DFT results

Task: estimate the transition-state theory on optB88-vdW//r²SCAN+rVV10 result for the reaction OH* + BuSH → SBu* + H2O (BuSH = butanethiol) on OH-terminated amorphous HfO2 (6.7 OH nm⁻²) (in-plane cell area 1.19 nm², pressure of the gas 10 Pa) (remark: r2SCAN+rVV10 missed its lab check on sticking probabilities; a lower path may exist; one patch of a glass that a learned potential made; with estimated vibrations).
Answer: log10 k_fwd (k_fwd in s⁻¹, adsorbed reactant) at 250 °C 8.2

Task: estimate the r2SCAN result for an interstitial Ir impurity in carbon-doped silicon oxide (SiCOH) with 2 CH3 per 3 Si (average of the lowest-energy sites of the cells) (remark: not checked against measurements; the glass is a bond-switching model).
Answer: (+/0) donor level above the valence band 2.72 eV and (0/-) acceptor level above the valence band 3.83 eV

Task: estimate the r²SCAN+rVV10 result for a zero-bias junction of w-AlN(0001) with Si-terminated CoSi2(001) on both sides (8 cation planes thick, fluorite-type CoSi2 strained to fit the film, abrupt single-domain model, at the interface that the polarization points toward) (remark: not checked against measurements; an electrode reconstructed).
Answer: N_contacts/A for Al(film)–Si(electrode) 12.0 per nm², shortest contact distance between film Al and electrode Si atoms 2.51 Å and mean interfacial bond length between film Al and electrode Si 2.58 Å

Task: estimate the harmonic transition-state theory on RPBE//rev-vdW-DF2 result for cleavage of bromine from surface-bound CH3Br, with CH3 and Br both staying adsorbed, on NbSi2(10-12) terminated by silicon.
Answer: log10 k_f(200 °C) in s⁻¹ 5.3, log10 k_f(300 °C) in s⁻¹ 6.7, log10 k_f(400 °C) in s⁻¹ 7.7, log10 k_b (s⁻¹ per site, unit coverages) at 300 °C -7.4 and log10 of the reaction probability per incident gas molecule at 300 °C -9.5

Task: estimate the LDA result for polar orthorhombic Hf0.5Zr0.5O2 with Ti substituting for 12.5% of the cations (0 GPa, Hf14Zr14Ti4O64 quasirandom supercell, single configuration, single domain, 1-axis on the long axis, 3-axis on the polarization vector as defined from cubic fluorite) (remark: not checked against measurements; functionals disagree widely).
Answer: thin-film piezoelectric coefficient d33,f along c, substrate-clamped -4.92 pm/V

Task: estimate the r²SCAN + Boltzmann transport result for Mo-terminated A15 Mo3Al(111) with a flat, clean surface (primitive surface mesh) (remark: this method missed its lab check on pure metals).
Answer: diffuse scattering fraction 1 - p (0 for specular scattering) 1.242, one surface's contribution to (ρ − ρ_0)d in a thick film 28.81 μΩ cm nm, 1 - p, unrelaxed (0 for a specular surface) 1.226 and (ρ_film − ρ_0)·t/2 for a thick film with two identical, totally diffuse surfaces 23.19 μΩ cm nm

Task: estimate the LAK on r²SCAN geometries result for an In atom (neighbours O at 2.02, 2.11, 2.17, 2.17 and 2.39 Å; nearest metal In at 3.14 Å; 4.36 Å from the defect) at an O vacancy holding one H (charge 0; as H on metal; the missing O was bonded to 3 In and 1 Zn; nearest metals Ga at 1.7 Å, In at 1.8 Å, In at 2.3 Å, Zn at 2.9 Å and In at 3.6 Å) in amorphous oxide with a metal composition of In:Ga:Zn = 2:1:1 (remark: a learned potential made the glass; this form is never the stable one in HSE06).
Answer: site-projected s spin magnetisation (PAW sphere) 0.004 electrons, n_p↑ − n_p↓ within the atomic PAW sphere 0.001 electrons and d-projected spin population within the atomic PAW sphere 0.000 electrons

Q: What does PBEsol on HSE06 geometries give for a F interstitial complexed with a H interstitial in cubic diindium trioxide (charge +1, spin 1/2, about C1 symmetry, nucleus: In with 6 O at 2.08 to 2.27 Å, 2.27 Å from the atom with the most spin) (remark: the defect's images may have set the spin's place)?
A: The C_Q(¹¹⁵In) is 230 MHz and the spin density integrated over the atom's Voronoi cell is -0.004 electrons.

Task: estimate the HSE06 on r²SCAN geometries result for an O atom (bonded to 1 In, 2 Ga and 1 Zn; 2.61 Å from the defect) at interstitial H (charge -1; as H on metal; nearest metals Zn at 1.7 Å, In at 1.9 Å, Zn at 2.4 Å, In at 3.1 Å and Ga at 3.5 Å) in non-crystalline InGaZnO4 (remark: such values missed their lab check; a learned potential made the glass; usually not the lowest form at this charge; the sign means little, as η is near 1).
Answer: ¹⁷O quadrupolar coupling constant C_Q -2.50 MHz

Q: What does r²SCAN with semicore states give for a Ga atom (bonded to 5 O at 1.84 to 2.25 Å) in gallium zinc oxide (amorphous, 5 Ga per 1 Zn) (non-defective cell, melt-quench realization 1) (remark: such values missed their lab check; a learned potential made the glass)?
A: The ⁷¹Ga quadrupolar coupling constant C_Q is 18.6 MHz.

Task: estimate the r²SCAN-D4//ωB97X-D3(BJ) result for the gas-phase dissociative electron attachment e⁻ + SiI(OMe)2 → Si(OMe)2 + I⁻ (remark: not checked against measurements).
Answer: thermodynamic energy threshold E_thr at 0 K -1.37 eV

Task: estimate the ωB97M-V/SMD//B3LYP-D4 result for In–N bond cleavage in InCl2(H2O)-NH2 (a cluster model of InN) by HBr in aqueous solution (3 more waters included explicitly, 1 mol dm⁻³ etchant with its components already associated, metal first takes up the new ligand) (remark: this method missed its lab check; includes the metal's uptake of water; the metal may hold too few waters).
Answer: relative Gibbs energy of the pre-reactive complex (25 °C, separated reactants as zero) -58.7 kJ mol⁻¹, G(intermediate) − G(separated reactants) at 25 °C (bond intact, new non-aqua ligand on the metal) -66.9 kJ mol⁻¹, Gibbs free energy of TS2 (In–N bond cleavage) relative to the separated reactants at 25 °C -15.5 kJ mol⁻¹ and free energy of the product complex with respect to the isolated reactants at 25 °C -46.5 kJ mol⁻¹